First-principles data

YCo2Sb2 in P4/nmm was studied in r2SCAN meta-GGA, where its Y 4d partial density of states at the Fermi level per eV per Y atom equals 0.57, its Co 3d partial density of states at the Fermi level per eV per Co atom equals 0.67, its Sb 5s partial density of states at the Fermi level per eV per Sb atom equals 0.023 and its Sb 5p partial density of states at the Fermi level per eV per Sb atom equals 0.22.